Computed values

* bond scission in SiBr3CH3* yielding SiBr2CH3* + Br* on hexagonal MoSi2(10-11) terminated by Si atoms: rev-vdW-DF2 (remark: the surface itself rearranges) r(Si···Br) of the scissile bond in the transition structure 2.57 Å, magnitude of the imaginary vibrational wavenumber at the saddle point, slab kept rigid 76 cm⁻¹, net adsorbate charge at the transition state from Bader analysis -0.26 e, zero-point vibrational energy correction to the forward reaction barrier -0.03 eV